With DFT (r2SCAN), we obtain for CrNbF₆ (P4/mmm, no. 123) a magnetization M of 0.35 Bohr magnetons per atom.

Calculations on PtCoF₆ (P-31c, no. 163) with DFT-PBEsol yield a magnetization M of 0.38 Bohr magnetons per atom.

With N12, we obtain for Mg₂Fe₂OTe₃ (P-4m2, no. 115) (parallel spin alignment) a magnetization M of 0.64 Bohr magnetons per atom.

Calculations on Cu₃CoTi₄ (Pmm2, no. 25) with DFT-PBEsol yield a magnetization M of 0.04 Bohr magnetons per atom.

Calculations on Co4IrNiAl6 (P4mm) with hybrid DFT (HSE06) yield a magnetization M of 0.25 Bohr magnetons per atom.

With DFT-PBEsol, we obtain for SnZnTi (P6₃/mmc, no. 194) a magnetization M of 0.23 Bohr magnetons per atom.

Calculations on GdNiO2 (P4/mmm) (at 4 GPa) with PBEsol+U yield a magnetization M of 1.72 Bohr magnetons per atom.

Calculations on Pt₃V (Pm-3m, no. 221) (biaxial ε_∥ = +2%, (001) plane) with DFT (r2SCAN) yield a magnetization M of 0.35 Bohr magnetons per atom. In experiments on unstrained Pt3V (Cu3Au type, Pm-3m), the saturation moment per atom is 0.0253 μB (atomically ordered).

Calculations on KPrS2 (R-3m) with vdW-DF2 yield a magnetization M of 0.50 Bohr magnetons per atom.

With DFT (r2SCAN), we obtain for NiUSr₂O₆ (Fm-3m, no. 225) a magnetization M of 0.20 Bohr magnetons per atom.

Calculations on Mn2CrTe6 (C2/m) with hybrid DFT (HSE06) yield a magnetization M of 1.00 Bohr magnetons per atom.

With DFT (r2SCAN), we obtain for a sheet of TiCl3 (+1% uniaxial strain along a shortest lattice vector) a magnetization M of 0.25 Bohr magnetons per atom.

With DFT-PBEsol, we obtain for MnGe₄S₅ (I4, no. 79) (keeping the MnGe₄Se₅ lattice) a magnetization M of 0.50 Bohr magnetons per atom.

Calculations on PtCo₂Fe₅ (R3m, no. 160) (under biaxial strain of +4.5% in the (0001) plane, other dimensions fixed) with DFT (r2SCAN) yield a magnetization M of 2.40 Bohr magnetons per atom.

Calculations on NdY2O4Cl (P4/mmm) with sX-LDA yield a magnetization M of 0.38 Bohr magnetons per atom.

With r²SCAN+rVV10, we obtain for FeScO₃ (P4mm, no. 99) a magnetization M of 0.00 Bohr magnetons per atom.